First-principles data

r²SCAN run on trigonal WAlYO6 in P-31c finished: u_rms,∥c(Y, 298 K) = 0.064 Å, u_rms,⊥c(Y, 298 K) = 0.081 Å, u_rms,∥c(Al, 298 K) = 0.077 Å, u_rms,⊥c(Al, 298 K) = 0.062 Å, u_rms,∥c(W, 298 K) = 0.070 Å, u_rms,⊥c(W, 298 K) = 0.055 Å
r²SCAN + spin-orbit coupling run on Ba5TeSe4 in Immm, holes finished: Seebeck coefficient S at T = 900 K and doping concentration 1e+18 cm⁻³ = 699 uV/K, Seebeck coefficient S at T = 900 K and doping concentration 1e+19 cm⁻³ = 501 uV/K, Seebeck coefficient S at T = 900 K and doping concentration 1e+20 cm⁻³ = 306 uV/K, Seebeck coefficient S at T = 900 K and doping concentration 1e+21 cm⁻³ = 129 uV/K